First-principles data

ZrSiP2 [Pm] by r2SCAN => density of states within about 0.4 eV of the Fermi level 0.081 states/eV per atom